DFT results

[r2SCAN+rVV10] rhombohedral AuInO₂ (R3̄m): modulus of elasticity in shear = 35 GPa, Young's modulus = 96 GPa
[r2SCAN] orthorhombic Th₃Te (Pbcm), spin polarisation off: atomic volume = 33 Å³/atom